bare monoclinic HfO2(-111), F atom (in F3S; bonded to S) of reacted SF4 (split into F3S (on Hf and O) and F (on Hf)), coverage 0.76 per nm²
functional: r2SCAN ΔSCF on r2SCAN+rVV10 geometries
remark: not checked against measurements; other products may be lower
core-level F 1s binding-energy shift (relative to F bonded to S in gaseous SF4, a mean over 4 such atoms): -1.20 eV
initial-state part of the F 1s shift (relative to F bonded to S in gaseous SF4, a mean over 4 such atoms): 0.59 eV
final-state (screening) part of the F 1s shift (relative to F bonded to S in gaseous SF4, a mean over 4 such atoms): -1.79 eV